Simulation summary

According to HSE06 hybrid DFT, substitutional Ba on the Al site in Al<sub>8</sub>SbAs<sub>7</sub> (F-43m, no. 216) (an ordered alloy, on the 16e site with 4 As neighbours at a mean 2.48 Å) has a distance from the Ba atom to its nearest neighbour, As (charge 0) of 2.95 Å, a displacement of the Ba atom from the lattice site (charge 0) of 0.84 Å, a distance from the Ba atom to its nearest neighbour, As (charge -1) of 2.99 Å and a displacement of the Ba atom from the lattice site (charge -1) of 0.46 Å.
According to r2SCAN meta-GGA, substitutional Ba on the Al site in InAl<sub>3</sub>As<sub>4</sub> (P-43m, no. 215) (an ordered alloy) (remark: this charge state isn't settled) has a distance from the Ba atom to its nearest neighbour, As (charge +1) of 2.92 Å and a displacement of the Ba atom from the lattice site (charge +1) of 1.01 Å.